Computed values

O₂Sr (C2/c, no. 15), (101̄) facet, O termination above Sr, from the bulk band edges / HSE / conduction band minimum below the vacuum level 0.6 eV
BaGe₂P₂ (P4₂mc, no. 105), (001) facet, half a layer of Ba termination above 2 Ge, from the bulk band edges / r²SCAN / conduction band minimum below the vacuum level 3.1 eV
BaS₄Y₂ (Pnma, no. 62), (100) facet, Ba termination above S, from the bulk band edges / HSE / conduction band minimum below the vacuum level 2.2 eV
ordered Mg₀.₅Zn₀.₅Se (Cm, no. 8), (301̄) facet, MgZnSe₂ termination above MgZnSe₂, from the bulk band edges / HSE / conduction band minimum below the vacuum level 3.6 eV
CuFeO₆Y₂ (P2₁/c, no. 14), (113̄) facet, O termination above 3 O, from the bulk band edges / r2SCAN+U / conduction band minimum below the vacuum level 5.4 eV
BaGaO₅Sb (C2/c, no. 15), (102̄) facet, 2 O termination above BaGaSbO, from the bulk band edges / HSE / conduction band minimum below the vacuum level 3.2 eV
NaBr·2H₂O (P2₁/c, no. 14), (001) facet, Na termination above H, from the bulk band edges / HSE / conduction band minimum below the vacuum level 2.0 eV
C₉H₁₁Cd₂NO₁₃ (P1̄, no. 2), (001) facet, half a layer of H termination above H₂O, from the bulk band edges / HSE / conduction band minimum below the vacuum level 2.6 eV
La2CrO6 (C2/c), (001) surface, ending in LaO over O, from the bulk band edges / r²SCAN / conduction band minimum below the vacuum level 3.2 eV
BaS₄Tm₂ (Pnma, no. 62), (001) facet, S termination above BaS, from the bulk band edges / HSE (remark: 4f levels left out) / conduction band minimum below the vacuum level 3.5 eV
CdBeTe2 (Pmc21), (010) surface, ending in Cd over Te, from the bulk band edges / r2SCAN+rVV10 / conduction band minimum below the vacuum level 3.2 eV
NiMn4O8 (C2/m), (100) surface, ending in 2 O over Mn, from the bulk band edges / HSE / conduction band minimum below the vacuum level 4.6 eV